## H–Y pair (neutral atoms, isolated), lowest-energy spin-unrestricted solution found
scalar-relativistic r2SCAN results
net number of unpaired electrons at 1.4 Å: 0.00
net number of unpaired electrons at 1.5 Å: 0.00

## He–Sc pair (neutral atoms, isolated), lowest-energy spin-unrestricted solution found
scalar-relativistic ωB97M-V results
remark: unlike r2SCAN's
net number of unpaired electrons at 0.6 Å: 1
net number of unpaired electrons at 0.7 Å: 1

## Pd–Hf pair (neutral atoms, isolated), lowest-energy spin-unrestricted solution found
scalar-relativistic CCSD(T) results
remark: unlike r2SCAN's
net number of unpaired electrons at 1.4 Å: 0.00
net number of unpaired electrons at 1.5 Å: 0.00
net number of unpaired electrons at 1.6 Å: 0.00
net number of unpaired electrons at 1.8 Å: 0.00
net number of unpaired electrons at 2 Å: 0.00
net number of unpaired electrons at 2.2 Å: 0.00

## an isolated pair of neutral Li atoms, lowest electronic state found, spin-unrestricted
scalar-relativistic CCSD(T) results
remark: less sure, as one determinant describes the pair poorly; unlike r2SCAN's
net number of unpaired electrons at 1.3 Å: 0.00

## an isolated pair of neutral P and Ag atoms, lowest electronic state found, spin-unrestricted
scalar-relativistic r2SCAN results
net number of unpaired electrons at 0.6 Å: 0.00
net number of unpaired electrons at 0.7 Å: 0.00
net number of unpaired electrons at 0.8 Å: 2
net number of unpaired electrons at 0.9 Å: 2
net number of unpaired electrons at 1 Å: 2
net number of unpaired electrons at 1.1 Å: 2

## K–Sc pair (neutral atoms, isolated), lowest-energy spin-unrestricted solution found
scalar-relativistic r2SCAN results
net number of unpaired electrons at 2 Å: 2
net number of unpaired electrons at 2.2 Å: 2
net number of unpaired electrons at 2.4 Å: 2
net number of unpaired electrons at 2.6 Å: 2
net number of unpaired electrons at 2.8 Å: 2

## Ar–I pair (neutral atoms, isolated), lowest-energy spin-unrestricted solution found
scalar-relativistic r2SCAN results
net number of unpaired electrons at 1.3 Å: 1
net number of unpaired electrons at 1.4 Å: 1
net number of unpaired electrons at 1.5 Å: 1
net number of unpaired electrons at 1.6 Å: 1
net number of unpaired electrons at 1.8 Å: 1
net number of unpaired electrons at 2 Å: 1

## Si–Sr pair (neutral atoms, isolated), lowest-energy spin-unrestricted solution found
scalar-relativistic r2SCAN results
net number of unpaired electrons at 0.2 Å: 2
net number of unpaired electrons at 0.25 Å: 2
net number of unpaired electrons at 0.3 Å: 2
net number of unpaired electrons at 0.35 Å: 2
net number of unpaired electrons at 0.4 Å: 2
net number of unpaired electrons at 0.45 Å: 2

## an isolated pair of neutral F and Al atoms, lowest electronic state found, spin-unrestricted
scalar-relativistic r2SCAN results
net number of unpaired electrons at 0.9 Å: 0.00
net number of unpaired electrons at 1 Å: 0.00
net number of unpaired electrons at 1.1 Å: 0.00
net number of unpaired electrons at 1.2 Å: 0.00
net number of unpaired electrons at 1.3 Å: 0.00
net number of unpaired electrons at 1.4 Å: 0.00

## Ne–Hg pair (neutral atoms, isolated), lowest-energy spin-unrestricted solution found
scalar-relativistic Hartree-Fock results
remark: unlike r2SCAN's
net number of unpaired electrons at 1.2 Å: 2

## an isolated pair of neutral F and Tc atoms, lowest electronic state found, spin-unrestricted
scalar-relativistic r2SCAN results
net number of unpaired electrons at 1.1 Å: 0.00
net number of unpaired electrons at 1.2 Å: 0.00
net number of unpaired electrons at 1.3 Å: 4
net number of unpaired electrons at 1.4 Å: 4
net number of unpaired electrons at 1.5 Å: 4
net number of unpaired electrons at 1.6 Å: 4

## Cu–Re pair (neutral atoms, isolated), lowest-energy spin-unrestricted solution found
scalar-relativistic CCSD(T) results
remark: less sure, as one determinant describes the pair poorly; unlike r2SCAN's
net number of unpaired electrons at 1.2 Å: 2

## an isolated pair of neutral P and Pb atoms, lowest electronic state found, spin-unrestricted
scalar-relativistic ωB97M-V results
remark: unlike r2SCAN's
net number of unpaired electrons at 0.3 Å: 1
net number of unpaired electrons at 0.45 Å: 1
net number of unpaired electrons at 0.5 Å: 1

## an isolated pair of neutral Ar and Ba atoms, lowest electronic state found, spin-unrestricted
scalar-relativistic MP2 results
remark: unlike r2SCAN's
net number of unpaired electrons at 1 Å: 0.00
net number of unpaired electrons at 1.2 Å: 0.00
net number of unpaired electrons at 1.3 Å: 2
net number of unpaired electrons at 1.5 Å: 0.00

## Li–Y pair (neutral atoms, isolated), lowest-energy spin-unrestricted solution found
scalar-relativistic LDA results
remark: unlike r2SCAN's
net number of unpaired electrons at 0.4 Å: 2

## Ni–Xe pair (neutral atoms, isolated), lowest-energy spin-unrestricted solution found
scalar-relativistic PBE0 results
remark: unlike r2SCAN's
net number of unpaired electrons at 0.4 Å: 2